At the rev-vdW-DF2 with spin-orbit coupling level, a vertical heterostructure of one PtS$_2$ monolayer on one polar α-In$_2$Se$_3$-type Al$_2$Te$_3$ monolayer (cells: 2×2 on √3×√3, twist: 30°, polar layer: strained to match, dipole toward PtS$_2$, fourfold side at the interface) (remark: not checked against measurements; rough, as the gap is nearly or fully closed) shows an E$_{VBM}$ − E$_{vac}$,above at Γ in the folded supercell BZ of -4.803 eV, a layer-resolved VBM weight (layer 1, numbered bottom to top) of 100 %, a layer-resolved VBM weight (layer 2, numbered bottom to top) of 0.00 %, a conduction band minimum relative to the vacuum above (at 0.92 of the way from Γ to M in the supercell's folded zone) of -4.797 eV, a CBM weight on layer 1 from the bottom of 3 % and a CBM weight on layer 2 from the bottom of 97 %.
According to CCSD(T)//ωB97X-D3(BJ), the gas-phase ion-pair formation e⁻ + TeH(NMe2) → TeH⁻ + NMe2⁺ (rearranged) + e⁻ (remark: not checked against measurements) has a 0 K thermochemical threshold energy of 5.43 eV.
At the HSE06 on r²SCAN geometries level, an O atom (bonded to 1 In and 2 Ga; 3.57 Å from the defect) at an O vacancy (charge +2; the missing O was bonded to 1 In, 1 Ga and 1 Zn; nearest metals Zn at 2.4 Å, Ga at 2.8 Å, In at 2.9 Å, Ga at 3.1 Å and Ga at 3.2 Å) in amorphous In-Ga-Zn oxide (In:Ga:Zn = 1:2:1) (remark: such values missed their lab check; a learned potential made the glass) shows a nuclear quadrupole coupling constant C_Q of ¹⁷O of 4.74 MHz.
According to r2SCAN meta-GGA, an yttrium dopant on a hafnium site (YHf) in hexagonal HfB$_2$ (hafnium diboride) [P6/mmm] (remark: not checked against measurements; may not be converged with the cell's size) has an Y impurity formation energy, referenced to bulk Y and bulk Hf of 1.29 eV.